- Y2Sc6AlGaN10 in C2: DFT-r2SCAN hole effective mass (harmonic mean over directions) 0.413 m0